| Compound | Space group | Functional | Average distance from the S site to its 4 nearest neighbors [angstrom] |
|---|---|---|---|
| AlGa₃S₄ | No. 5 | r2SCAN | 2.506 |